Calculated properties

Calculations on Y3NiGe2 (Pnma) with GGA-PBE yield a magnetic moment per atom of 0.0 μ_B/atom. Calculations on rocksalt TbN (under uniaxial strain of +1.6% in the [111] direction) with revTPSS yield a magnetic moment per atom of 3.0 μ_B/atom. When unstrained TbN (Fm-3m) is measured, the saturation moment per atom is 3.15 μB (0 K). With PBE+U, we obtain for Ni2Ga6B4O17 (Cm) a magnetic moment per atom of 0.1 μ_B/atom. With GGA-PBE, we obtain for CaCeFe2O6 (R32) (pressurized to 2 GPa) a magnetic moment per atom of 0.5 μ_B/atom. Calculations on CoCu (P63/mmc) ((0001) in-plane biaxial strain of +1%) with GGA-PBEsol yield a magnetic moment per atom of 0.8 μ_B/atom. With GGA-PBEsol, we obtain for Nb3VSe6 (P6322) a magnetic moment per atom of 0.2 μ_B/atom. With GGA-PBE, we obtain for Mn3Fe3GaSi (R3m) (under uniaxial strain of +0.5% in the [0001] direction) (remark: doubtful) a magnetic moment per atom of 0.5 μ_B/atom. With GGA-PBE, we obtain for Pd4Ni3 (R-3m) (ferromagnetic configuration) a magnetic moment per atom of 0.5 μ_B/atom. With GGA-PBE, we obtain for RhPt2Ni (P3m1) a magnetic moment per atom of 0.5 μ_B/atom. With GGA-PBE, we obtain for Fe3Co8Pd (P2/m) ((010) in-plane biaxial strain of +2%) a magnetic moment per atom of 1.7 μ_B/atom. With LDA, we obtain for InCrBr3 (P21/c) (ε_biax = -1.5% in the (001) plane, all other strains zero) a magnetic moment per atom of 0.8 μ_B/atom. Calculations on Fe2CoPtB4 (Pm) with GGA-PBEsol yield a magnetic moment per atom of 0.1 μ_B/atom. With r²SCAN, we obtain for Mn4O3S3 (R32) ((0001) in-plane biaxial strain of -1.5%) a magnetic moment per atom of 0.0 μ_B/atom. With r²SCAN, we obtain for Ba2MnSn2O7 (P-421m) a magnetic moment per atom of 0.0 μ_B/atom. With GGA-PBE, we obtain for Li4MnF7 (F-43m) a magnetic moment per atom of 0.3 μ_B/atom. With r²SCAN, we obtain for Na2La2Mn3O10 (I4/mmm) a magnetic moment per atom of 0.5 μ_B/atom. With GGA-PBE, we obtain for Cu3Co2Ni (P4/mmm) a magnetic moment per atom of 0.6 μ_B/atom. With PBE+U, we obtain for SrNb2V2O11 (R-3m) a magnetic moment per atom of 0.0 μ_B/atom. With vdW-DF-cx, we obtain for Pb2TiRuO6 (Pmm2) ((001) in-plane biaxial strain of +0.8%) a magnetic moment per atom of 0.1 μ_B/atom. Calculations on BaCo3Tl2Pb4 (Cmcm) with GGA-PBE yield a magnetic moment per atom of 0.1 μ_B/atom. Calculations on rutile MnF2 (ε_biax = +3.6% in the (001) plane, all other strains zero) with HSE03 (remark: not the ground state) yield a magnetic moment per atom of 1.7 μ_B/atom. With r²SCAN, we obtain for γ-Ni a magnetic moment per atom of 0.7 μ_B/atom. As measured, Ni (Fm-3m) has a saturation moment per atom of 0.606 μB (at absolute zero). Calculations on Heusler MnRu2Si (Fm-3m) ((001) in-plane biaxial strain of +3%) with r²SCAN yield a magnetic moment per atom of 0.8 μ_B/atom. Calculations on alpha-Co (P63/mmc) (ε_biax = +2% in the (0001) plane, all other strains zero) with GGA-PBEsol yield a magnetic moment per atom of 1.6 μ_B/atom. Experiment gives unstrained Co (P63/mmc) a saturation moment per atom of 1.7 μB (0 K).